Formula  Symmetry  Theory  Energy of formation [eV/atom]  experiment
HgAg<sub>2</sub>SiSe<sub>4</sub>  #7  r²SCAN+rVV10  -0.3  -
α-MnAs  -  r2SCAN meta-GGA  -0.4  formation enthalpy -59 kJ/mol (single crystal, 298.15 K)
CoCa<sub>2</sub>O<sub>3</sub>  #71  r²SCAN+rVV10  -2.5  -
BaLi<sub>4</sub>P<sub>2</sub>  #166  r2SCAN meta-GGA  -0.9  -
Bi2Se  P-3m1  r²SCAN+rVV10  -0.2  -
Hf<sub>4</sub>BN<sub>3</sub>  #123  r2SCAN meta-GGA  -1.6  -
Cd<sub>2</sub>MgSe<sub>3</sub>  #44  HSE06 hybrid DFT  -1.0  -
MgMo2O6  P21/c  HSE06 hybrid DFT  -2.1  -
Bi2SbTe3  P-3m1  r²SCAN+D4  -0.2  -
WAlO<sub>4</sub>  #12  r²SCAN+U  -2.7  -
CrAg<sub>6</sub>Cl<sub>12</sub>  #148  r²SCAN+rVV10  -0.8  -
KPt2Se3  R-3m  r2SCAN meta-GGA  -0.8  -
In<sub>3</sub>LiP<sub>2</sub>S<sub>2</sub>  #115  r2SCAN meta-GGA  -0.7  -
GaSc<sub>3</sub>N<sub>2</sub>  #194  r2SCAN meta-GGA  -1.6  -
Al<sub>2</sub>SrO<sub>4</sub>  #5  r²SCAN+rVV10  -3.4  Al2SrO4 (SOL-A): formation enthalpy -559.4 kcal/mol, or -3.465 eV/atom (298 K)
BiCu3Se4  I-42m  HSE06 hybrid DFT  -0.2  -
Sr4GaSi3  Pmm2  r2SCAN meta-GGA  -0.5  -
CuGeAsS  #160  r2SCAN meta-GGA  -0.3  -
Fe7Ni3  P4/mmm  r2SCAN meta-GGA  0.0  -
SbSiTe3  #148  DFT (PBEsol)  -0.1  -
ZnCd<sub>2</sub>Se<sub>2</sub>S  #8  r2SCAN meta-GGA  -0.8  -
La4Ge2Bi  I-42d  r2SCAN meta-GGA  -1.0  -
Pb<sub>3</sub>O<sub>4</sub>  #55  r2SCAN meta-GGA  -1.1  Pb3O4 (P42/mbc): formation enthalpy -718.4 kJ/mol, or -1.064 eV/atom (298.15 K)
InSc<sub>2</sub>O  #194  r2SCAN meta-GGA  -1.8  -
CsSrSiO<sub>4</sub>H  #4  r²SCANh  -2.5  -
FeMnSi<sub>2</sub>  #4  OFR2  -0.4  -
Cd<sub>10</sub>Au<sub>4</sub>As  #160  r2SCAN meta-GGA  -0.1  -
cubic BiAgCs<sub>2</sub>Br<sub>6</sub>  -  r²SCAN+rVV10  -1.3  -
In<sub>2</sub>RhSi<sub>2</sub>  #12  r2SCAN meta-GGA  -0.1  -
Hf<sub>5</sub>MgN<sub>6</sub>  #12  r2SCAN meta-GGA  -1.8  -
Nb<sub>6</sub>Mn<sub>3</sub>O<sub>11</sub>  #164  r²SCAN+U  -2.5  -
ZrCuKTe<sub>3</sub>  #11  r2SCAN meta-GGA  -1.0  -